Calculated properties

formula & space group & system & theory & density of states within about 0.2 eV of the Fermi energy [states/eV per atom] \\
\hline
(10-10) Hf2AlB6 surface & No. 191 & slab thickness = 18.5 Å & mBEEF & 0.243 \\
(110) Ti2NbSb surface & No. 123 & slab thickness = 7.3 Å & DFT (PBEsol) & 1.193 \\